DFT results

## CoAl3 (P4/mmm)
LDA results
remark: without LO-TO splitting
highest optical phonon frequency at Γ: 323 cm^-1